Simulation summary

Within PBE, Al2 As1 P1 (space group P3m1) is found to have a mean atomic volume of 22.2 Å^3/atom.
Within LDA, Hf substituting for Sn in CsRbSnI6 (space group F-43m) (1 in 4) is found to have a calculated maximum gap around the Fermi energy of 0.948 eV and a calculated electronic gap between occupied and empty levels of 0.065 eV.
Within PBEsol, a neutral Hf antisite on the Ti site (Hf_{Ti}) (site 1 of 2) in Hf1 O8 Ti2 W1 (space group Cmm2) (supercell of 24 atoms) is found to have a density of states within about 0.4 eV of the Fermi energy of 0.395 states/eV per atom, a spin polarisation near the Fermi level of 28.37 %, a total spin moment per cell of 1.897 Bohr magnetons and a maximum local spin moment of 0.618 Bohr magnetons.
The (001) surface of LuTaO4 (space group P2/c) (10.5 Å film) was studied in HSE06@PBE, where its IP equals 7.84 eV.
Within r2SCAN, an In-on-Ti substitution (In_{Ti}) in rock-salt TiN (space group Fm3̄m) (1/16 substitution) is found to have a density of states within about 0.4 eV of the Fermi energy of 0.372 states/eV per atom.
Within rev-vdW-DF2, Se3 Te1 Zn4 (space group P4̄3m) (remark: doubtful: it includes the strain energy of another functional's geometry) is found to have an energy relative to the composition-weighted average of ZnTe and ZnSe in their F4̄3m forms of 18.83 meV/atom.
Within HSE06, Ag1 Cl2 Li1 (space group R3m) is found to have a calculated electronic band gap of 3.83 eV.
A freestanding sheet of In3 S1 Se1 Te1 was studied in r2SCAN+D4 (remark: doubtful), where its IP equals 6.04 eV.
Within PBE, a Mn-on-Mo substitution (Mn_{Mo}) (site 1 of 3) in Al2 C4 Mo3 Ti3 (space group P3m1) (11.1% Mn substitution) is found to have a cell length a of 3.049 angstrom, a c-axis length of 18.59 angstrom, a mean dopant-site bond length (CN = 3) of 2.043 angstrom and a lattice volume change on a per-atom basis of -0.502 %.
The (110) surface of AlSb (space group F-43m) (6.5 Å film) was studied in HSE06+D3(BJ), where its IP equals 5.25 eV. As measured, the (110) surface of AlSb (F-43m) has an ionisation energy of 5.22 eV (single crystal, (110) face, 2e+17 carriers per cm³, 300 K, p-type, photoemission threshold).
Within RPBE, Co1 Ti3 (space group Pm3̄m) is found to have a density of states within about 0.4 eV of the Fermi energy of 1.747 states/eV per atom and a highest Gamma-point phonon wavenumber of the calculated cell of 298.3 cm^-1.
The (11-20) surface of Na3Li3Sb2 (space group P3m1) (12.7 Å film) was studied in PBE+D3, where its IP equals 3.56 eV.
Ge2SnSiO8 (space group P1) was studied in PBE (remark: doubtful), where its mh* (harmonic average over directions) equals 7.869 m_0.
Within B3LYP, a neutral O monovacancy (V_{O}) (next to 4 Zn) in Cd1 O3 Zn2 (space group P3m1) (supercell of 24 atoms) is found to have a calculated maximum gap around the Fermi energy of 1.556 eV and a calculated electronic gap between occupied and empty levels of 1.556 eV.
YPbPS (space group P4/mmm) was studied in PET-OMAD-S (machine-learned potential), where its single-crystal elastic constant C44 equals 19.96 GPa.
A freestanding sheet of Ge6 Pb2 S3 Se5 was studied in PBE, where its EA equals 3.80 eV.